Calculated properties

copper grain-boundary diffusion along the CSL Σ5 (210)[001] symmetric tilt boundary in face-centred cubic aluminum
functional: RPBE
remark: the same calculation in r2SCAN missed its lab check
segregation energy from its most stable site in bulk Al (negative if bound): -0.47 eV